DFT results

Compound & System & Functional & Remark & sum of the two in-plane components of the infrared intensity per cell [km/mol] \\
\hline
amorphous SiO2 with 4.1 OH/nm² & band of the bend of OH bonded to Si (the lower in wavenumber of 2 such; 2 modes per cell) at the reacting site after the step O-H* + SiMe3(NEt2) → O-SiMe2(NEt2)* + CH4, simulation cell of 1.5 nm² & PBEsol & not checked against measurements; one small patch, and a learned potential made the glass; the product may have lower forms; rough, from few k-points & 110 \\